First-principles data

Q: What does DFT (r2SCAN) give for tetragonal Hf₃Pd₅ (#123)?
A: The elastic stiffness constant C11 is 220 GPa, the elastic stiffness constant C12 is 168 GPa, the elastic stiffness constant C13 is 123 GPa, the elastic stiffness constant C33 is 275 GPa, the elastic stiffness constant C44 is 55.0 GPa and the elastic stiffness constant C66 is 98.0 GPa.

Task: estimate the DFT (r2SCAN) result for Mg4Au2Ga3 (P-1).
Answer: Au-5d N(EF) per eV per Au atom 0.064, Ga-4s N(EF) per eV per Ga atom 0.078 and Ga-4p N(EF) per eV per Ga atom 0.43

Q: What does DFT (r2SCAN) give for Mg2In2Sn (C2/c)?
A: The ωp is 6.56 eV, the root-mean-square Fermi velocity is 10.6 ×10⁵ m/s, the resistivity–mean free path product (ρλ) is 12.8 ×10⁻¹⁶ Ω m², the minimum plasma frequency is 6.34 eV, the plasma frequency along the direction where it is highest is 6.87 eV and the product of resistivity and electron mean free path along the most favourable axis is 11.7 ×10⁻¹⁶ Ω m².

Q: What does r2SCAN + SOC give for tetragonal MgMnRh₄Al₂ (#123)?
A: The MAE/V is 0.27 MJ/m³ and the magnetic anisotropy ΔE is 0.19 meV per magnetic atom.